Relaxed structures from a DFT study of these cases:
- H2 adsorbed on AlN(0001), with NH2 on three in four of the top Al atoms and NH3 on the rest, carrying the product of N-H* + Mo(NMe2)4 → N-Mo(NMe2)3* + HNMe2
- the reaction Mo(NMe2)3* + H2 → MoH(NMe2)2* + HNMe2 on AlN(0001), with NH2 on three in four of the top Al atoms and NH3 on the rest, carrying the product of N-H* + Mo(NMe2)4 → N-Mo(NMe2)3* + HNMe2

They can include metastable forms and reference structures, such as a clean host or a free molecule. Learned potentials proposed many of the starting structures, and made any amorphous part.

A slab (Al48C6H55MoN63, net moment 2 μB), relaxed in r2SCAN+rVV10 with the first 57 atoms held:
173
Lattice="10.7517 0 0 -5.3759 9.3113 0 0 0 32.5" pbc="T T F"
H 1.787 0.009 6
H -0.886 1.552 6
H 1.786 3.095 6
H 7.163 3.113 6
H 4.49 4.656 6
H 1.787 6.216 6
H 7.163 6.199 6
H -0.885 7.759 6
H 1.787 9.303 6
N 7.169 0.002 7.022
N 4.48 1.552 7.023
N 9.854 1.552 7.022
N 1.793 3.106 7.022
N 7.169 3.103 7.022
N -0.896 4.656 7.023
N 4.478 4.656 7.022
N -3.583 6.209 7.023
N 1.793 6.206 7.022
N -0.897 7.76 7.023
N 4.48 7.759 7.023
N -3.583 9.31 7.023
Al 3.621 0.063 7.587
Al 0.896 1.552 7.617
Al 6.199 1.552 7.587
Al 3.62 3.04 7.587
Al -1.755 3.167 7.587
Al 0.823 4.656 7.587
Al 6.272 4.656 7.617
Al -1.755 6.144 7.587
Al 3.62 6.271 7.587
Al 0.896 7.76 7.617
Al 6.199 7.759 7.587
Al 3.621 9.248 7.587
N 3.584 0 9.482
N 8.96 0 9.482
N 0.896 1.552 9.482
N 6.272 1.552 9.482
N -1.792 3.104 9.482
N 3.584 3.104 9.482
N 0.896 4.656 9.482
N 6.272 4.656 9.482
N -1.792 6.208 9.482
N 3.584 6.208 9.482
N -4.48 7.759 9.482
N 0.896 7.759 9.482
Al 1.792 0 10.07
Al 7.168 0 10.07
Al -0.896 1.552 10.07
Al 4.48 1.552 10.07
Al 1.792 3.104 10.07
Al 7.168 3.104 10.07
Al -0.896 4.656 10.07
Al 4.48 4.656 10.07
Al -3.584 6.208 10.07
Al 1.792 6.208 10.07
Al -0.896 7.759 10.07
Al 4.48 7.759 10.07
N 1.79 0.006 11.949
N 1.789 3.101 11.948
N -0.899 4.654 11.948
N 1.791 6.21 11.95
N -0.891 7.757 11.948
N 1.79 9.307 11.95
N -0.893 1.553 11.953
N 4.481 1.554 11.958
N 7.169 3.109 11.952
N 4.484 4.656 11.951
N 7.166 6.202 11.952
N 4.479 7.758 11.959
Al 8.957 0.004 12.564
Al 0.894 1.553 12.578
Al 6.282 1.555 12.562
Al -1.791 3.106 12.577
Al 3.579 3.11 12.56
Al 0.89 4.656 12.551
Al 6.272 4.653 12.586
Al -1.791 6.206 12.569
Al 3.582 6.202 12.566
Al -4.472 7.76 12.56
Al 0.895 7.759 12.576
Al -1.793 9.305 12.555
N 6.282 1.554 14.442
N 3.572 3.108 14.445
N 0.889 4.656 14.424
N -1.785 6.209 14.445
N -4.472 7.766 14.439
N -1.789 9.308 14.435
N 3.581 9.309 14.445
N 0.898 1.56 14.461
N -1.785 3.104 14.461
N 6.266 4.651 14.465
N 3.575 6.2 14.457
N 0.897 7.753 14.455
Al 4.487 1.551 14.959
Al 1.775 3.121 15.041
Al 1.769 6.195 15.04
Al 4.482 7.756 14.979
Al 1.803 0.007 15.068
Al 9.854 1.546 15.074
Al 7.176 3.107 15.099
Al 4.48 4.646 15.091
Al -0.888 4.656 15.059
Al -3.583 6.206 15.065
Al -0.895 7.765 15.068
Al 1.795 9.306 15.082
N 1.877 0.14 16.926
N 9.893 1.391 16.908
N 4.445 1.606 16.898
N 1.78 3.208 16.938
N 7.272 3.16 16.936
N 4.571 4.534 16.933
N 1.763 6.109 16.937
N 7.058 6.231 16.924
N 4.619 7.776 16.913
N -0.887 7.86 16.902
N 1.801 9.176 16.934
N -0.882 4.758 16.965
H -1.241 5.705 17.094
H 0.99 0.546 17.229
H 3.542 1.199 17.202
H 4.548 2.601 17.174
H 2.739 3.366 17.227
H 2.719 5.836 17.167
H 5.412 7.16 17.191
H 4.837 8.747 17.171
H 0.901 8.79 17.219
H 5.207 1.067 17.297
H 1.589 2.273 17.287
H -1.673 4.175 17.251
H 5.371 5.048 17.287
H 7.253 5.291 17.271
H -2.955 6.808 17.312
H 1.699 7.063 17.296
H 7.275 0.732 17.448
H 9.098 0.954 17.354
H 7.95 2.586 17.414
H 3.767 7.543 17.411
H -1.513 8.442 17.434
H -0.535 2.135 17.525
H 6.46 3.289 17.523
H -0.349 7.3 17.546
H -3.434 8.588 17.452
H 3.86 4.629 17.668
Mo 0.815 4.65 18.432
H -1.82 6.29 18.875
H 1.625 1.664 19.304
N 0.022 3.034 19.312
N 2.753 4.77 19.313
H 4.378 6.134 19.322
H 2.756 6.881 19.346
H -1.892 3.918 19.388
H 3.214 2.73 19.547
H 0.049 0.954 19.645
H 8.867 2.155 19.593
H 6.053 0.341 19.678
C 3.345 6.032 19.706
C 0.677 1.843 19.809
C -1.335 3.085 19.816
N 0.057 5.93 19.781
C -1.272 6.514 19.786
H 5.713 0.969 19.89
H 4.559 3.828 19.859
H -1.235 7.609 19.903
C 3.467 3.703 19.971
H -1.865 6.129 20.628
H 3.426 6.149 20.801
H 0.877 1.908 20.889
H -1.345 3.203 20.91
H 3.271 3.648 21.058
C 0.616 6.085 21.117
H 1.512 5.486 21.233
H 0.853 7.135 21.344
H -0.115 5.756 21.869

A slab (Al48C6H55MoN63, net moment 2 μB), relaxed in r2SCAN+rVV10 with the first 57 atoms held:
173
Lattice="10.7517 0 0 -5.3759 9.3113 0 0 0 32.5" pbc="T T F"
H 1.787 0.009 6
H -0.886 1.552 6
H 1.786 3.095 6
H 7.163 3.113 6
H 4.49 4.656 6
H 1.787 6.216 6
H 7.163 6.199 6
H -0.885 7.759 6
H 1.787 9.303 6
N 7.169 0.002 7.022
N 4.48 1.552 7.023
N 9.854 1.552 7.022
N 1.793 3.106 7.022
N 7.169 3.103 7.022
N -0.896 4.656 7.023
N 4.478 4.656 7.022
N -3.583 6.209 7.023
N 1.793 6.206 7.022
N -0.897 7.76 7.023
N 4.48 7.759 7.023
N -3.583 9.31 7.023
Al 3.621 0.063 7.587
Al 0.896 1.552 7.617
Al 6.199 1.552 7.587
Al 3.62 3.04 7.587
Al -1.755 3.167 7.587
Al 0.823 4.656 7.587
Al 6.272 4.656 7.617
Al -1.755 6.144 7.587
Al 3.62 6.271 7.587
Al 0.896 7.76 7.617
Al 6.199 7.759 7.587
Al 3.621 9.248 7.587
N 3.584 0 9.482
N 8.96 0 9.482
N 0.896 1.552 9.482
N 6.272 1.552 9.482
N -1.792 3.104 9.482
N 3.584 3.104 9.482
N 0.896 4.656 9.482
N 6.272 4.656 9.482
N -1.792 6.208 9.482
N 3.584 6.208 9.482
N -4.48 7.759 9.482
N 0.896 7.759 9.482
Al 1.792 0 10.07
Al 7.168 0 10.07
Al -0.896 1.552 10.07
Al 4.48 1.552 10.07
Al 1.792 3.104 10.07
Al 7.168 3.104 10.07
Al -0.896 4.656 10.07
Al 4.48 4.656 10.07
Al -3.584 6.208 10.07
Al 1.792 6.208 10.07
Al -0.896 7.759 10.07
Al 4.48 7.759 10.07
N 1.791 0.006 11.949
N 1.789 3.1 11.948
N -0.897 4.655 11.948
N 1.791 6.211 11.95
N -0.892 7.758 11.947
N 1.789 9.308 11.95
N -0.894 1.553 11.953
N 4.481 1.555 11.96
N 7.168 3.109 11.951
N 4.483 4.655 11.953
N 7.167 6.202 11.951
N 4.48 7.758 11.958
Al 8.955 0.004 12.562
Al 0.895 1.554 12.577
Al 6.281 1.555 12.565
Al -1.792 3.107 12.571
Al 3.578 3.109 12.565
Al 0.893 4.655 12.551
Al 6.272 4.654 12.587
Al -1.79 6.207 12.569
Al 3.581 6.202 12.565
Al -4.471 7.759 12.558
Al 0.893 7.76 12.578
Al -1.792 9.305 12.558
N 6.282 1.556 14.446
N 0.895 4.654 14.425
N -1.784 6.207 14.444
N -4.47 7.764 14.436
N -1.789 9.309 14.437
N 3.579 9.308 14.444
N 0.894 1.559 14.46
N -1.786 3.107 14.451
N 3.567 3.107 14.454
N 6.267 4.652 14.466
N 3.576 6.201 14.456
N 0.894 7.754 14.456
Al 4.487 1.549 14.966
Al -0.885 4.656 15.046
Al 1.769 6.199 15.04
Al 4.485 7.757 14.972
Al 1.803 0.005 15.063
Al 9.847 1.548 15.057
Al 1.768 3.117 15.057
Al 7.179 3.11 15.097
Al 4.481 4.648 15.086
Al -3.579 6.207 15.071
Al -0.897 7.762 15.085
Al 1.791 9.305 15.088
N 1.84 0.147 16.922
N 9.879 1.427 16.899
N 4.452 1.605 16.908
N 7.276 3.178 16.937
N 4.573 4.545 16.931
N -0.839 4.723 16.945
N 1.771 6.122 16.935
N 7.057 6.229 16.926
N 4.611 7.785 16.91
N -0.905 7.888 16.908
N 1.794 9.175 16.939
N 1.767 3.167 16.967
H -1.198 5.659 17.14
H 0.937 0.548 17.186
H 3.55 1.21 17.223
H 4.562 2.596 17.189
H 2.727 3.373 17.225
H -1.619 4.129 17.245
H 2.739 5.894 17.15
H 5.391 7.156 17.199
H 4.84 8.746 17.18
H 0.898 8.768 17.219
H 5.208 1.051 17.301
H 1.661 2.204 17.281
H 5.365 5.073 17.288
H 7.253 5.288 17.27
H -2.958 6.796 17.331
H 1.652 7.068 17.294
H 9.099 0.99 17.371
H -0.594 2.231 17.448
H 7.91 2.563 17.423
H 3.739 7.572 17.383
H -1.57 8.495 17.36
H 7.262 0.719 17.472
H 6.449 3.32 17.499
H -3.471 8.602 17.459
H 3.85 4.649 17.645
H -0.51 7.277 17.628
Mo 0.829 4.664 18.442
H 0.732 1.585 18.941
N 2.689 4.774 19.287
H -2.041 5.294 19.299
N -0.175 6.281 19.333
H 3.081 6.839 19.263
H -2.141 7.067 19.322
H 2.832 2.674 19.412
H 4.488 5.826 19.625
H 1.387 7.671 19.589
H 4.346 3.536 19.743
C -1.572 6.197 19.697
H 7.105 2.066 19.8
N 0.144 3.414 19.834
C 3.4 5.932 19.776
H 6.873 1.364 19.888
C 0.278 1.967 19.85
C 3.25 3.573 19.868
H -0.229 8.316 19.866
H -0.699 1.474 19.969
C 0.407 7.422 19.995
H 0.901 1.643 20.695
H -1.73 6.19 20.789
H 3.046 3.513 20.949
H 3.24 6.101 20.854
H 0.523 7.281 21.087
C -0.263 3.84 21.168
H -0.16 4.913 21.277
H -1.302 3.554 21.386
H 0.367 3.354 21.925

A slab (Al48C6H53MoN63), relaxed in r2SCAN+rVV10 with the first 57 atoms held:
171
Lattice="10.7517 0 0 -5.3759 9.3113 0 0 0 32.5" pbc="T T F"
H 1.787 0.009 6
H -0.886 1.552 6
H 1.786 3.095 6
H 7.163 3.113 6
H 4.49 4.656 6
H 1.787 6.216 6
H 7.163 6.199 6
H -0.885 7.759 6
H 1.787 9.303 6
N 7.169 0.002 7.022
N 4.48 1.552 7.023
N 9.854 1.552 7.022
N 1.793 3.106 7.022
N 7.169 3.103 7.022
N -0.896 4.656 7.023
N 4.478 4.656 7.022
N -3.583 6.209 7.023
N 1.793 6.206 7.022
N -0.897 7.76 7.023
N 4.48 7.759 7.023
N -3.583 9.31 7.023
Al 3.621 0.063 7.587
Al 0.896 1.552 7.617
Al 6.199 1.552 7.587
Al 3.62 3.04 7.587
Al -1.755 3.167 7.587
Al 0.823 4.656 7.587
Al 6.272 4.656 7.617
Al -1.755 6.144 7.587
Al 3.62 6.271 7.587
Al 0.896 7.76 7.617
Al 6.199 7.759 7.587
Al 3.621 9.248 7.587
N 3.584 0 9.482
N 8.96 0 9.482
N 0.896 1.552 9.482
N 6.272 1.552 9.482
N -1.792 3.104 9.482
N 3.584 3.104 9.482
N 0.896 4.656 9.482
N 6.272 4.656 9.482
N -1.792 6.208 9.482
N 3.584 6.208 9.482
N -4.48 7.759 9.482
N 0.896 7.759 9.482
Al 1.792 0 10.07
Al 7.168 0 10.07
Al -0.896 1.552 10.07
Al 4.48 1.552 10.07
Al 1.792 3.104 10.07
Al 7.168 3.104 10.07
Al -0.896 4.656 10.07
Al 4.48 4.656 10.07
Al -3.584 6.208 10.07
Al 1.792 6.208 10.07
Al -0.896 7.759 10.07
Al 4.48 7.759 10.07
N 1.79 0.006 11.949
N 1.789 3.101 11.947
N -0.897 4.655 11.948
N 1.791 6.211 11.95
N -0.892 7.757 11.948
N 1.788 9.308 11.949
N -0.893 1.554 11.953
N 4.48 1.555 11.959
N 7.168 3.109 11.95
N 4.483 4.655 11.954
N 7.167 6.202 11.952
N 4.481 7.758 11.958
Al 8.956 0.004 12.558
Al 0.897 1.555 12.577
Al 6.281 1.556 12.563
Al -1.793 3.109 12.572
Al 3.576 3.11 12.565
Al 0.892 4.656 12.555
Al 6.273 4.653 12.588
Al -1.79 6.204 12.571
Al 3.581 6.202 12.565
Al -4.471 7.758 12.559
Al 0.894 7.759 12.577
Al -1.792 9.305 12.555
N 6.281 1.556 14.443
N 0.894 4.655 14.428
N -1.785 6.203 14.448
N -4.47 7.764 14.439
N -1.79 9.309 14.433
N 3.58 9.308 14.439
N 0.897 1.561 14.458
N -1.788 3.109 14.452
N 3.566 3.108 14.454
N 6.267 4.651 14.468
N 3.577 6.203 14.455
N 0.895 7.753 14.455
Al 4.486 1.549 14.96
Al 9.848 1.549 15.047
Al 1.771 6.197 15.05
Al 4.485 7.759 14.97
Al 1.803 0.007 15.064
Al 1.767 3.121 15.066
Al 7.179 3.108 15.102
Al 4.479 4.649 15.082
Al -0.882 4.653 15.062
Al -3.58 6.205 15.074
Al -0.899 7.762 15.071
Al 1.793 9.306 15.079
N 1.86 0.137 16.924
N 9.899 1.459 16.885
N 4.437 1.592 16.901
N 7.256 3.166 16.942
N 4.571 4.546 16.929
N 1.779 6.134 16.942
N 7.061 6.227 16.934
N 4.606 7.808 16.911
N -0.902 7.875 16.898
N 1.805 9.193 16.932
N 1.765 3.203 16.974
N -0.825 4.718 16.965
H -1.213 5.646 17.138
H 0.977 0.566 17.204
H 3.528 1.195 17.204
H 4.553 2.578 17.19
H 2.739 3.342 17.218
H 2.737 5.878 17.167
H 5.378 7.179 17.212
H 0.909 8.789 17.214
H 4.842 8.772 17.165
H 5.189 1.032 17.293
H 1.582 2.264 17.318
H -1.589 4.112 17.272
H 5.351 5.084 17.294
H 7.256 5.284 17.274
H -2.941 6.789 17.325
H 1.701 7.088 17.29
H 7.253 0.764 17.424
H 9.123 1.056 17.392
H -0.554 2.29 17.387
H 3.73 7.609 17.383
H -1.556 8.456 17.397
H -3.482 8.579 17.442
H 7.915 2.604 17.457
H 6.436 3.335 17.505
H 3.834 4.644 17.621
H -0.466 7.243 17.557
Mo 0.847 4.681 18.513
H 0.307 1.523 18.929
H 1.302 7.734 19.281
N 2.659 4.744 19.402
N -0.112 6.17 19.394
H -2.146 6.781 19.375
H 3.013 6.816 19.373
H 4.334 3.431 19.468
H 4.486 5.83 19.45
H 2.747 2.65 19.636
H -1.879 5.041 19.615
H -0.347 8.268 19.628
C 3.436 5.902 19.786
C -1.491 6.033 19.847
C 0.388 7.468 19.809
C 0.059 1.958 19.89
N 0.245 3.397 19.903
C 3.319 3.544 19.888
H 9.77 1.68 20.129
H 0.692 1.475 20.649
H 3.468 6.018 20.881
H -1.568 6.19 20.932
H 0.605 7.475 20.888
H 3.439 3.575 20.981
C 0.256 3.819 21.303
H 0.382 4.896 21.382
H -0.678 3.53 21.806
H 1.076 3.335 21.852

A slab (Al48C6H53MoN63), relaxed in r2SCAN+rVV10 with the first 57 atoms held:
171
Lattice="10.7517 0 0 -5.3759 9.3113 0 0 0 32.5" pbc="T T F"
H 1.787 0.009 6
H -0.886 1.552 6
H 1.786 3.095 6
H 7.163 3.113 6
H 4.49 4.656 6
H 1.787 6.216 6
H 7.163 6.199 6
H -0.885 7.759 6
H 1.787 9.303 6
N 7.169 0.002 7.022
N 4.48 1.552 7.023
N 9.854 1.552 7.022
N 1.793 3.106 7.022
N 7.169 3.103 7.022
N -0.896 4.656 7.023
N 4.478 4.656 7.022
N -3.583 6.209 7.023
N 1.793 6.206 7.022
N -0.897 7.76 7.023
N 4.48 7.759 7.023
N -3.583 9.31 7.023
Al 3.621 0.063 7.587
Al 0.896 1.552 7.617
Al 6.199 1.552 7.587
Al 3.62 3.04 7.587
Al -1.755 3.167 7.587
Al 0.823 4.656 7.587
Al 6.272 4.656 7.617
Al -1.755 6.144 7.587
Al 3.62 6.271 7.587
Al 0.896 7.76 7.617
Al 6.199 7.759 7.587
Al 3.621 9.248 7.587
N 3.584 0 9.482
N 8.96 0 9.482
N 0.896 1.552 9.482
N 6.272 1.552 9.482
N -1.792 3.104 9.482
N 3.584 3.104 9.482
N 0.896 4.656 9.482
N 6.272 4.656 9.482
N -1.792 6.208 9.482
N 3.584 6.208 9.482
N -4.48 7.759 9.482
N 0.896 7.759 9.482
Al 1.792 0 10.07
Al 7.168 0 10.07
Al -0.896 1.552 10.07
Al 4.48 1.552 10.07
Al 1.792 3.104 10.07
Al 7.168 3.104 10.07
Al -0.896 4.656 10.07
Al 4.48 4.656 10.07
Al -3.584 6.208 10.07
Al 1.792 6.208 10.07
Al -0.896 7.759 10.07
Al 4.48 7.759 10.07
N 1.79 0.006 11.949
N 1.789 3.101 11.947
N -0.897 4.655 11.948
N 1.791 6.211 11.95
N -0.892 7.757 11.948
N 1.789 9.308 11.949
N -0.893 1.553 11.953
N 4.48 1.555 11.96
N 7.168 3.109 11.951
N 4.483 4.655 11.954
N 7.167 6.201 11.952
N 4.48 7.758 11.958
Al 8.955 0.003 12.559
Al 0.896 1.555 12.577
Al 6.281 1.556 12.563
Al -1.793 3.108 12.571
Al 3.577 3.11 12.565
Al 0.892 4.655 12.553
Al 6.272 4.653 12.588
Al -1.79 6.205 12.57
Al 3.581 6.202 12.564
Al -4.471 7.759 12.559
Al 0.894 7.759 12.577
Al -1.792 9.305 12.556
N 6.281 1.556 14.444
N 0.894 4.655 14.427
N -1.784 6.204 14.446
N -4.47 7.764 14.438
N -1.79 9.309 14.434
N 3.579 9.307 14.44
N 0.896 1.56 14.459
N -1.787 3.108 14.452
N 3.566 3.108 14.455
N 6.267 4.651 14.469
N 3.577 6.202 14.455
N 0.894 7.754 14.455
Al 4.486 1.549 14.961
Al 9.847 1.548 15.049
Al 1.77 6.198 15.044
Al 4.485 7.758 14.971
Al 1.803 0.006 15.063
Al 1.767 3.119 15.063
Al 7.179 3.108 15.102
Al 4.48 4.648 15.085
Al -0.883 4.654 15.057
Al -3.579 6.205 15.074
Al -0.898 7.762 15.075
Al 1.792 9.306 15.081
N 1.851 0.141 16.922
N 9.888 1.446 16.888
N 4.441 1.595 16.903
N 7.262 3.169 16.943
N 4.571 4.547 16.932
N 1.779 6.132 16.935
N 7.062 6.228 16.932
N 4.611 7.796 16.911
N -0.905 7.879 16.901
N 1.801 9.188 16.934
N 1.767 3.19 16.973
N -0.83 4.72 16.958
H -1.208 5.651 17.139
H 0.958 0.559 17.194
H 3.533 1.201 17.209
H 4.557 2.582 17.191
H 2.737 3.351 17.22
H 2.74 5.88 17.156
H 5.392 7.172 17.203
H 0.907 8.78 17.217
H 4.837 8.76 17.174
H 5.192 1.035 17.295
H 1.61 2.242 17.305
H -1.599 4.119 17.265
H 5.356 5.081 17.293
H 7.255 5.286 17.275
H -2.944 6.792 17.329
H 1.692 7.084 17.289
H 7.252 0.753 17.437
H 9.11 1.027 17.379
H -0.581 2.27 17.405
H 3.741 7.58 17.386
H -1.562 8.473 17.383
H -3.479 8.589 17.448
H 7.912 2.591 17.452
H 6.441 3.335 17.506
H 3.841 4.648 17.634
H -0.484 7.256 17.583
Mo 0.844 4.681 18.484
H 0.44 1.55 18.922
H 3.052 6.826 19.34
N 2.675 4.759 19.352
N -0.121 6.222 19.372
H -2.126 6.913 19.372
H 1.355 7.729 19.359
H 2.777 2.656 19.513
H -1.933 5.151 19.502
H 4.498 5.822 19.541
H 4.353 3.473 19.569
H -0.278 8.308 19.685
C 3.428 5.91 19.794
C -1.504 6.109 19.8
C 0.126 1.971 19.872
N 0.193 3.42 19.88
C 3.293 3.55 19.867
C 0.421 7.473 19.856
H -0.895 1.612 20.077
H 0.771 1.544 20.655
H 3.373 6.042 20.887
H -1.601 6.196 20.893
H 0.613 7.442 20.942
H 3.274 3.531 20.967
C 0.071 3.856 21.268
H 0.197 4.931 21.351
H -0.907 3.575 21.687
H 0.834 3.371 21.892

A slab (Al48C6H53MoN63, net moment 2 μB), relaxed in r2SCAN+rVV10 with the first 57 atoms held:
171
Lattice="10.7517 0 0 -5.3759 9.3113 0 0 0 32.5" pbc="T T F"
H 1.787 0.009 6
H -0.886 1.552 6
H 1.786 3.095 6
H 7.163 3.113 6
H 4.49 4.656 6
H 1.787 6.216 6
H 7.163 6.199 6
H -0.885 7.759 6
H 1.787 9.303 6
N 7.169 0.002 7.022
N 4.48 1.552 7.023
N 9.854 1.552 7.022
N 1.793 3.106 7.022
N 7.169 3.103 7.022
N -0.896 4.656 7.023
N 4.478 4.656 7.022
N -3.583 6.209 7.023
N 1.793 6.206 7.022
N -0.897 7.76 7.023
N 4.48 7.759 7.023
N -3.583 9.31 7.023
Al 3.621 0.063 7.587
Al 0.896 1.552 7.617
Al 6.199 1.552 7.587
Al 3.62 3.04 7.587
Al -1.755 3.167 7.587
Al 0.823 4.656 7.587
Al 6.272 4.656 7.617
Al -1.755 6.144 7.587
Al 3.62 6.271 7.587
Al 0.896 7.76 7.617
Al 6.199 7.759 7.587
Al 3.621 9.248 7.587
N 3.584 0 9.482
N 8.96 0 9.482
N 0.896 1.552 9.482
N 6.272 1.552 9.482
N -1.792 3.104 9.482
N 3.584 3.104 9.482
N 0.896 4.656 9.482
N 6.272 4.656 9.482
N -1.792 6.208 9.482
N 3.584 6.208 9.482
N -4.48 7.759 9.482
N 0.896 7.759 9.482
Al 1.792 0 10.07
Al 7.168 0 10.07
Al -0.896 1.552 10.07
Al 4.48 1.552 10.07
Al 1.792 3.104 10.07
Al 7.168 3.104 10.07
Al -0.896 4.656 10.07
Al 4.48 4.656 10.07
Al -3.584 6.208 10.07
Al 1.792 6.208 10.07
Al -0.896 7.759 10.07
Al 4.48 7.759 10.07
N 1.791 0.006 11.949
N 1.789 3.1 11.948
N -0.897 4.655 11.948
N -0.892 7.758 11.947
N 1.789 9.308 11.95
N -0.894 1.553 11.953
N 4.481 1.555 11.96
N 7.168 3.109 11.951
N 4.483 4.655 11.953
N 1.791 6.211 11.95
N 7.167 6.202 11.951
N 4.48 7.758 11.958
Al 8.955 0.004 12.561
Al 0.895 1.554 12.577
Al 6.281 1.555 12.565
Al -1.793 3.107 12.571
Al 3.578 3.11 12.564
Al 0.893 4.655 12.551
Al 6.273 4.653 12.587
Al -1.79 6.207 12.569
Al 3.581 6.202 12.564
Al -4.471 7.759 12.558
Al 0.893 7.76 12.578
Al -1.792 9.305 12.557
N 6.282 1.556 14.446
N 0.895 4.654 14.425
N -1.784 6.207 14.444
N -4.47 7.764 14.436
N -1.789 9.309 14.436
N 3.579 9.308 14.444
N 0.895 1.559 14.459
N -1.786 3.107 14.453
N 3.567 3.107 14.453
N 6.268 4.651 14.467
N 3.576 6.201 14.455
N 0.894 7.754 14.456
Al 4.486 1.549 14.963
Al -0.884 4.656 15.047
Al 1.769 6.199 15.039
Al 4.485 7.757 14.971
Al 1.804 0.004 15.062
Al 9.848 1.548 15.055
Al 1.768 3.117 15.057
Al 7.179 3.109 15.101
Al 4.481 4.648 15.085
Al -3.579 6.206 15.071
Al -0.897 7.762 15.085
Al 1.791 9.305 15.087
N 1.84 0.146 16.921
N 9.88 1.427 16.897
N 4.449 1.602 16.904
N 7.272 3.172 16.942
N 4.572 4.545 16.93
N -0.836 4.723 16.946
N 1.772 6.125 16.933
N 7.057 6.228 16.926
N 4.61 7.787 16.909
N -0.904 7.888 16.908
N 1.796 9.179 16.94
N 1.769 3.167 16.968
H -1.195 5.658 17.142
H 2.741 5.9 17.149
H 0.937 0.547 17.184
H 3.545 1.209 17.217
H 4.564 2.592 17.188
H 2.731 3.367 17.224
H -1.613 4.127 17.246
H 5.39 7.158 17.199
H 4.84 8.748 17.177
H 0.901 8.77 17.222
H 5.203 1.043 17.293
H 1.657 2.205 17.281
H 5.362 5.076 17.286
H 7.252 5.288 17.27
H -2.958 6.796 17.332
H 1.65 7.071 17.293
H 9.097 0.992 17.367
H -0.593 2.231 17.444
H 7.915 2.577 17.441
H 3.739 7.576 17.383
H -1.57 8.493 17.361
H 7.253 0.734 17.459
H 6.451 3.333 17.507
H -3.471 8.601 17.457
H 3.847 4.652 17.64
H -0.509 7.277 17.628
Mo 0.834 4.666 18.443
H 0.726 1.579 18.936
N 2.692 4.783 19.29
H -2.041 5.288 19.291
N -0.177 6.278 19.333
H 3.066 6.851 19.268
H -2.144 7.062 19.329
H 2.843 2.684 19.42
H 4.489 5.849 19.597
H 1.377 7.676 19.593
H 4.36 3.552 19.719
C -1.574 6.188 19.696
C 0.274 1.964 19.845
N 0.155 3.411 19.832
C 3.403 5.944 19.77
C 3.267 3.585 19.865
H -0.239 8.303 19.9
H -0.71 1.483 19.961
C 0.405 7.412 20.007
H 0.891 1.632 20.691
H -1.732 6.172 20.788
H 3.084 3.529 20.95
H 3.264 6.105 20.851
H 0.535 7.255 21.095
C -0.248 3.838 21.165
H -0.148 4.912 21.275
H -1.286 3.549 21.384
H 0.384 3.353 21.921
